First-principles data

Q: What does SevenNet-l3i5 (machine-learned potential) give for a C3Si(11-20) slab [R3m, rhombohedral] (5.7 Å thick layer)?
A: The E_surf is 0.42 J/m².

Q: What does GGA-PBEsol give for a Hg3SeTe2(11-20) slab [P3m1, trigonal] (6.8 Å thick layer)?
A: The ⟨dNN⟩ is 2.700 Å, the height difference between the highest and lowest nuclei in the film is 5.045 Å and the shortest nearest-neighbor distance is 2.598 Å.

Q: What does GGA-PBE give for Nb_Ti (6-fold site) in ordered Hf0.5Ti0.5O2 [Cm, monoclinic] (25% Nb doping)?
A: The total spin magnetic moment of the cell is 1 μ_B and the largest atomic spin magnetic moment is 0.299 μ_B.

Q: What does PET-OMat-S (machine-learned potential) give for LiSrIn3P4 [P-43m, cubic]?
A: The enthalpy of formation is -0.43 eV per atom.